First-principles data

[r2SCAN molecular dynamics] adsorbate-free monoclinic HfO₂(1̄11), one impact of a neutral 25 eV Xe atom, incidence: normal, impact parameters: 0.80 Å (O, 1.2 Å deep) and 1.59 Å (Hf, 1.2 Å deep), slab temperature: 0 K, depth origin: topmost host atom, positive downward (remark: one trajectory, not a mean): kinetic energy (KE) of the substrate atoms at a simulation time of 1.3 fs = 0.00 eV, kinetic energy (KE) of the substrate atoms at a simulation time of 11.6 fs = 0.00 eV, kinetic energy (KE) of the substrate atoms at a simulation time of 22.3 fs = 0.00 eV, kinetic energy (KE) of the substrate atoms at a simulation time of 33 fs = 0.03 eV, kinetic energy (KE) of the substrate atoms at a simulation time of 43.9 fs = 0.47 eV, kinetic energy (KE) of the substrate atoms at a simulation time of 58 fs = 4.03 eV